Formula	Symmetry	System	Theory	Remark	Result
MgPbSSe	No. 25	-	PBE	-	electron effective mass m* 0.46 m0
zirconium monochloride	-	nanosheet, under an in-plane biaxial strain of +0.8%	PBEsol	doubtful	average DOS within approximately ±0.2 eV of the Fermi level 0.236 states/eV per atom
In3Ga4AlS8	P3m1	-	HSE06@PBE	-	theoretical minimum direct energy gap 2.029 eV
AlIn₅Sb₆	No. 156	-	PBE	-	mean atomic volume 35.4 Å3/atom
MnTiSr₂O₆	No. 123	-	CHGNet 0.3.0 (machine-learned potential)	not the ground state	mean atomic volume 12.0 Å3/atom
ordered Cd₀.₂₅Hg₀.₂₅Zn₀.₅Te	No. 82	+2.25% uniaxial deformation along [110]	PET-OMat-S (machine-learned potential)	-	mean atomic volume 33.2 Å3/atom
ZnGeN2	P-6m2	-	PET-OMAD-S (machine-learned potential)	doubtful: it includes the strain energy of another functional's geometry	formation enthalpy 0.61 eV/atom
ordered Mg₀.₅Cd₀.₅SnS₂	No. 38	-	PBE	-	mean atomic volume 29.3 Å3/atom